When the (11-20) C1 Mg1 Ti2 surface (R-3m, rhombohedral) (4.6 Å slab) is calculated with HSE06 hybrid DFT, the density of states N(E) averaged over approximately EF ± 0.2 eV is 0.730 states/eV per atom. When C4 Mg1 Sr1 (C2/m, monoclinic) is calculated with PET-OMat-S (machine-learned potential) (remark: doubtful: the cell and its end members may not have kept one structure), the E_mix (ref. MgC2 and SrC2, both C2/m) is -3.238 meV atom⁻¹. When a neutral W-site vacancy in Nb1 S8 Ta2 W1 (P3m1, trigonal) (supercell of 48 atoms) is calculated with HSE06 hybrid DFT (remark: doubtful: the cells may differ in a second way, such as a distortion that only some of them made, so their differences needn't come from the stated change), the density of states N(E) averaged over approximately EF ± 0.4 eV is 0.473 states/eV per atom. We ran MVS on the (010) surface of InAl2P2As (Cm) (8.0 Å film) and found that its E_vac − E_VBM is 6.09 eV. When K2MgZrSe2S2 (P2/m) is calculated with DFT (PBEsol) (remark: doubtful), the hole effective mass (harmonic mean over directions) is 0.647 mₑ. When Al3 Ir1 Pt2 (Fmmm, orthorhombic) is calculated with r2SCAN meta-GGA, the a-axis lattice constant is 5.689 Å, the unit cell dimension b is 5.693 Å and the length of lattice vector c is 21.00 Å. When Te substituting for Br in Zr2BrCl5 (Amm2) (1 in 4) is calculated with vdW-DF-cx (remark: doubtful: a missing or small moment may come from starting with too little spin, or none), the computed occupied-unoccupied gap is 0.000 eV. We ran DFT-LDA on the (010) Co1 Fe1 surface (Cmme, orthorhombic) (4.0 Å slab) and found that its electron work function is 4.96 eV. We ran BEEF-vdW on Ca2 Co1 O3 (Immm, orthorhombic) and found that its density of states N(E) averaged over approximately EF ± 0.4 eV is 0.453 states/eV per atom, its spin polarization near EF is -74.91 % and its largest local magnetic moment (spin contribution) is 0.918 μ_B. When a (010) thin film of Al2 As3 B1 (film thickness ~11 Å, plane indexed on the ordered lattice, Sb replacing the outermost As atoms) is calculated with r2SCAN+D3(BJ), the density of states N(E) averaged over approximately EF ± 0.2 eV is 0.148 states/eV per atom. When a S atom occupying a Cl lattice site (site 1 of 6) in Cl3 K1 Tc1 (Cc, monoclinic) (1 in every 24 substituted) is calculated with r2SCAN+rVV10 (remark: doubtful: it includes the strain energy of another functional's geometry), the ΔE_sub is 0.92 eV. When a Bi atom occupying a Ge lattice site (next to 4 Si) in Ge1 Si1 (Imm2, orthorhombic) (1 in every 16 substituted) is calculated with DFT (PBEsol), the computed occupied-unoccupied gap is 0.000 eV. We ran PET-OMat-S (machine-learned potential) on a Sn atom occupying a P lattice site in skutterudite iridium triphosphide (1 in every 24 substituted) and found that its ΔE_sub is 1.95 eV. When Ag1 Al4 Pd3 Sr2 (P-4m2, tetragonal) is calculated with PET-OMat-S (machine-learned potential), the average volume per atom is 20.9 Å³ per atom. When HgS (Pnma) is calculated with mBJ, the hole effective mass (harmonic mean over directions) is 0.917 mₑ. When the (110) Nb1 Ta1 W2 surface (P4/mmm, tetragonal) (9.1 Å slab) is calculated with vdW-DF3-opt1, the density of states N(E) averaged over approximately EF ± 0.2 eV is 0.867 states/eV per atom.